* adsorbed AlCl₃ on Ge(110):H with every surface Ge site bearing one H, coverage 0.74 per nm², intact: HSE06-D3//r²SCAN+rVV10 (remark: not checked against measurements; counts from the monomer, though the vapour can be largely dimers) adsorption energy, defined as E(adsorbate/surface) − E(surface) − E(free adsorbate) -0.91 eV
* NbPd₂ in Immm, orthorhombic: RPBE + Boltzmann transport (remark: the same calculation in r2SCAN missed its lab check) phonon-limited electrical resistivity along a at 673 K 26.5 μΩ-cm, ρ_ph along the b axis at 673 K 28.1 μΩ-cm, ρ_c(673 K), phonon-limited 53.7 μΩ-cm, average electrical resistivity over crystal directions at 673 K, phonon scattering only 32.6 μΩ-cm